First-principles data

Al2AsGaP2 (010) surface (space group Imm2, no. 44), 7.9 Å film / PBE0@PBE (remark: doubtful: the step to a band edge, which was taken from another method's bands, may not hold here) / theoretical electronic band gap: 2.59 eV